Simulation summary

[PBE] In2Ga4PSb4As in Pm: energy of mixing from In2Ga4PAs5 and In2Ga4PSb5 in the Pm structure = 13.08 meV/atom